We ran DFT-r2SCAN on Mg₃Pd₄Zn₄ [I4/mmm] and found that its average QTAIM charge of Mg is 1.58 e, its average QTAIM charge of Pd is -1.19 e and its average QTAIM charge of Zn is 0.01 e.
When Mg4Se3S [R3m] is calculated with r2SCAN+rVV10, the average QTAIM charge of Mg is 1.66 e, the average QTAIM charge of Se is -1.65 e and the average QTAIM charge of S is -1.68 e.
When Mg5AlSn4 [P4/mmm] is calculated with DFT-r2SCAN, the average QTAIM charge of Mg is 1.47 e, the average QTAIM charge of Al is -1.67 e and the average QTAIM charge of Sn is -1.42 e.
When Mn₅PdS₈ [F4̄3m] is calculated with DFT-r2SCAN, the average QTAIM charge of Mn is 1.31 e, the average QTAIM charge of Pd is 0.34 e and the average QTAIM charge of S is -0.86 e.
When Tl₃InSe₂ [C2/m] is calculated with r2SCAN+rVV10, the average QTAIM charge of Tl is 0.41 e, the average QTAIM charge of In is 0.53 e and the average QTAIM charge of Se is -0.89 e.
We ran DFT-r2SCAN on CrTi₄Se₈ [R3̄m] and found that its average QTAIM charge of Cr is 1.16 e, its average QTAIM charge of Ti is 1.67 e and its average QTAIM charge of Se is -0.98 e.
When Ca₂IrCuGa [Imm2] is calculated with DFT-r2SCAN, the average QTAIM charge of Ca is 1.33 e, the average QTAIM charge of Ir is -1.81 e, the average QTAIM charge of Cu is -0.62 e and the average QTAIM charge of Ga is -0.24 e.
We ran r2SCAN+rVV10 on C₁₂H₆F₂N₂O₂ [P1̄] and found that its average QTAIM charge of C is 0.44 e, its average QTAIM charge of H is 0.17 e, its average QTAIM charge of O is -1.12 e, its average QTAIM charge of N is -1.35 e and its average QTAIM charge of F is -0.67 e.
We ran DFT-r2SCAN on Y₂Ga₃Al [Fmmm] and found that its average QTAIM charge of Y is 1.63 e, its average QTAIM charge of Ga is -1.35 e and its average QTAIM charge of Al is 0.78 e.
We ran r2SCAN+U on Na₅CoO₂(CO₃) [P2] and found that its average QTAIM charge of Na is 0.87 e, its average QTAIM charge of Co is 0.30 e, its average QTAIM charge of C is 2.32 e and its average QTAIM charge of O is -1.39 e.
We ran DFT-r2SCAN on Ti₂MnIr [P4/mmm] and found that its average QTAIM charge of Ti is 1.37 e, its average QTAIM charge of Mn is -1.06 e and its average QTAIM charge of Ir is -1.68 e.
When TaNbC [C2/m] is calculated with DFT-r2SCAN, the average QTAIM charge of Ta is 0.92 e, the average QTAIM charge of Nb is 1.02 e and the average QTAIM charge of C is -1.94 e.
We ran r2SCAN+rVV10 on Ba4PS2 [Cmcm] and found that its average QTAIM charge of Ba is 1.27 e, its average QTAIM charge of P is -1.94 e and its average QTAIM charge of S is -1.49 e.
When La₂BiO₂ [I4/mmm] is calculated with DFT-r2SCAN, the average QTAIM charge of La is 1.96 e, the average QTAIM charge of Bi is -1.21 e and the average QTAIM charge of O is -1.36 e.
When C₁₆H₁₉BrN₂O₂ [P2₁] is calculated with r2SCAN+rVV10, the average QTAIM charge of C is 0.22 e, the average QTAIM charge of H is 0.05 e, the average QTAIM charge of O is -1.25 e, the average QTAIM charge of N is -0.91 e and the average QTAIM charge of Br is -0.08 e.
When Y₇ScO₁₂ [C2/c] is calculated with DFT-r2SCAN, the average QTAIM charge of Y is 2.21 e, the average QTAIM charge of Sc is 2.12 e and the average QTAIM charge of O is -1.46 e.
When Ca₃Zn₃In [C2/m] is calculated with DFT-r2SCAN, the average QTAIM charge of Ca is 1.33 e, the average QTAIM charge of Zn is -1.08 e and the average QTAIM charge of In is -0.74 e.
When YHfRhIr [F4̄3m] is calculated with DFT-r2SCAN, the average QTAIM charge of Y is 1.66 e, the average QTAIM charge of Hf is 1.67 e, the average QTAIM charge of Rh is -1.33 e and the average QTAIM charge of Ir is -2.00 e.
We ran r2SCAN+rVV10 on Nb₂CSb₂ [R3̄m] and found that its average QTAIM charge of Nb is 1.32 e, its average QTAIM charge of C is -1.89 e and its average QTAIM charge of Sb is -0.38 e.
We ran DFT-r2SCAN on LaSc(BO₃)₂ [R3̄] and found that its average QTAIM charge of La is 2.29 e, its average QTAIM charge of Sc is 2.18 e, its average QTAIM charge of B is 2.41 e and its average QTAIM charge of O is -1.55 e.
We ran r2SCAN+rVV10 on CdC₄N₂H₄Cl₂ [C2/m] and found that its average QTAIM charge of Cd is 1.23 e, its average QTAIM charge of C is 0.55 e, its average QTAIM charge of N is -1.31 e, its average QTAIM charge of H is 0.13 e and its average QTAIM charge of Cl is -0.68 e.
When CaNbF7 [P21/m] is calculated with DFT-r2SCAN, the average QTAIM charge of Ca is 1.76 e, the average QTAIM charge of Nb is 3.16 e and the average QTAIM charge of F is -0.70 e.
We ran DFT-r2SCAN on MnPtGa [P6̄2m] and found that its average QTAIM charge of Mn is 0.90 e, its average QTAIM charge of Pt is -1.32 e and its average QTAIM charge of Ga is 0.42 e.
We ran DFT-r2SCAN on CaNi₂Sb₂ [I4/mmm] and found that its average QTAIM charge of Ca is 1.43 e, its average QTAIM charge of Ni is -0.28 e and its average QTAIM charge of Sb is -0.43 e.